solid Rh(C12H15Si)(cod) (C12H15Si has SMILES C[Si](C)(C)[c-]1ccc2ccccc21), molecular crystal, space group Pbca, 8 formula units per primitive cell, hypothetical packing copied from the Co analogue | rev-vdW-DF2 | mean Rh–C bond distance: 2.218 Å | shortest intermolecular H···H distance: 2.16 Å | intermolecular d_min(C···H): 2.75 Å | shortest intermolecular C···C distance: 3.38 Å